| crystal | system | method | remark | ⁶⁷Zn quadrupole coupling constant (C_Q) [MHz] |
|---|---|---|---|---|
| amorphous-phase InGaZnO4 | Zn atom (bonded to 4 O at 1.85 to 2.11 Å), defect-free, quenched sample 4 | HSE06 on r2SCAN geometries | such values missed their lab check; a learned potential made the glass | -32.9 |